| formula | symmetry | case | method | remark | result |
|---|---|---|---|---|---|
| cubic Zr6AuGa | #200 | substitutional aluminum impurity at the gallium site (Al_Ga), 1 of 4 replaced | HSE06 | - | density of states within about 0.4 eV of the Fermi energy 0.700 states/eV per atom |
| monoclinic Ti3VSi8 | #5 | - | BEEF-vdW | - | density of states within about 0.4 eV of the Fermi energy 0.394 states/eV per atom |
| tetragonal MgIrZn2 | #119 | substitutional gold impurity at the magnesium site (Au_Mg), 1 of 9 replaced | r²SCAN | - | density of states within about 0.4 eV of the Fermi energy 0.354 states/eV per atom |
| tetragonal Zr3Pt5 | #123 | substitutional sodium impurity at the zirconium site (Na_Zr) (14-fold site), 1 of 12 replaced | optPBE-vdW | - | density of states within about 0.4 eV of the Fermi energy 0.509 states/eV per atom |
| Ti3Ir2CuGaAl2 | Amm2 | neutral Ga-on-Ir antisite, 27-atom cell | PBEsol | - | density of states within about 0.4 eV of the Fermi energy 0.569 states/eV per atom |
| cubic YRuIn3 | #221 | substitutional platinum impurity at the ruthenium site (Pt_Ru), 1 of 6 replaced | HSE06 | - | density of states within about 0.4 eV of the Fermi energy 0.334 states/eV per atom |
| hexagonal ordered Sc5Sb1.5As1.5 | #189 | substitutional phosphorus impurity at the arsenic site (P_As), 1 of 6 replaced | LDA | - | density of states within about 0.4 eV of the Fermi energy 0.829 states/eV per atom |
| tetragonal BaCaMgAu2 | #119 | substitutional silver impurity at the magnesium site (Ag_Mg), 1 of 5 replaced | r2SCAN+SOC | - | density of states within about 0.4 eV of the Fermi energy 0.554 states/eV per atom |
| rhombohedral Ba3Au2In7 | #166 | substitutional gallium impurity at the gold site (Ga_Au), 16.7% Ga-doped | MS-B86bl | - | density of states within about 0.4 eV of the Fermi energy 0.450 states/eV per atom |
| In2VFCl4 | P4/mmm | - | PBEsol | - | density of states within about 0.4 eV of the Fermi energy 0.364 states/eV per atom; electron spin polarization in an energy window around EF 99.53 %; largest atomic spin magnetic moment 1.870 μ_B |
| tetragonal Ta2Si | #140 | substitutional tin impurity at the silicon site (Sn_Si), 1 of 8 replaced | PBEsol | - | density of states within about 0.4 eV of the Fermi energy 0.608 states/eV per atom |
| trigonal Hf4SSe6Te | #156 | substitutional oxygen impurity at the selenium site (O_Se) (site 6 of 6), 1 of 24 replaced | r2SCAN+D3(BJ)-ATM | doubtful | density of states within about 0.4 eV of the Fermi energy 0.124 states/eV per atom |
| monoclinic TlAuSe | #12 | substitutional chlorine impurity at the selenium site (Cl_Se), 1 of 12 replaced | MVS | doubtful: the average over energy may be far from the value at the Fermi level itself, and can even change the other way | density of states within about 0.4 eV of the Fermi energy 0.105 states/eV per atom |
| LaZnAl2Si | I4mm | neutral La vacancy, 25-atom cell | M06-SX | - | density of states within about 0.4 eV of the Fermi energy 0.290 states/eV per atom |
| trigonal Ge3Si2C | #156 | substitutional aluminum impurity at the silicon site (Al_Si) (site 1 of 2), 1 of 18 replaced | r²SCAN | - | density of states within about 0.4 eV of the Fermi energy 0.072 states/eV per atom |
| HfTiN | C2/m | neutral Hf interstitial, 36-atom cell | PBEsol | - | density of states within about 0.4 eV of the Fermi energy 0.630 states/eV per atom |
| hexagonal ordered TiP0.5Sb0.5 | #194 | substitutional tin impurity at the antimony site (Sn_Sb), 1 of 8 replaced | r2SCAN+SOC | - | density of states within about 0.4 eV of the Fermi energy 0.515 states/eV per atom |
| PuH3 | P-3m1 | Zr substituting for Pu, 1 in 12 | HSE06 | - | density of states within about 0.4 eV of the Fermi energy 0.041 states/eV per atom; electron spin polarization in an energy window around EF -1.58 %; cell spin magnetic moment 4.88 μ_B; largest atomic spin magnetic moment 4.123 μ_B |
| tetragonal Ca2RuNiGe2 | #115 | neutral germanium-on-ruthenium antisite defect (Ge_Ru), 24-atom supercell | PBEsol | - | density of states within about 0.4 eV of the Fermi energy 0.575 states/eV per atom |
| 1T-HfTe2 | P-3m1 | Zr substituting for Hf, 1 in 9 | r2SCAN+rVV10 | - | density of states within about 0.4 eV of the Fermi energy 0.206 states/eV per atom |
| TiRePd5Cu | Immm | - | BEEF-vdW | - | density of states within about 0.4 eV of the Fermi energy 1.299 states/eV per atom |
| tetragonal Y4ScAs5 | #87 | substitutional calcium impurity at the scandium site (Ca_Sc), 1 of 4 replaced | LDA | - | density of states within about 0.4 eV of the Fermi energy 0.165 states/eV per atom |
| TaMoS3Te | Pm | Cl substituting for S (site 1 of 6), 1 in 12 | rVV10 | - | density of states within about 0.4 eV of the Fermi energy 0.499 states/eV per atom |
| cubic Ba2WInO6 | #225 | - | PBEsol | - | density of states within about 0.4 eV of the Fermi energy 0.572 states/eV per atom |